{"formula": "(101)-oriented Y2IrGa8 surface", "sg": "P4/mmm, #123", "xc": "r²SCAN", "surface energy [J/m2]": 1.13}
{"formula": "(111)-oriented Ta3Ga2N surface", "sg": "P4_132, #213", "xc": "GGA-PBEsol", "surface energy [J/m2]": 2.13}
{"formula": "Cs5P2I2", "sg": "Cmce", "case": "(311) surface", "xc": "r2SCAN+rVV10", "remark": "may be polar", "surface energy [J/m2]": 0.25}
{"formula": "(105)-oriented Ti4Ga2AlGe5 surface", "sg": "I-4m2, #119", "xc": "r²SCAN", "surface energy [J/m2]": 1.51}